DFT results

- antiferrodistortive strontium titanate, Sc atom occupying a Ti lattice site, in the q = -1 charge state: r2SCAN (remark: such values missed their lab check, which had only other elements) initial-state Sr 3d core-level binding-energy shift relative to the perfect crystal, averaged over 8 atoms 3.4 Å from the defect center 0.06 eV, initial-state Ti 2p core-level binding-energy shift relative to the perfect crystal, averaged over 3 atoms 3.9 Å from the defect center -0.14 eV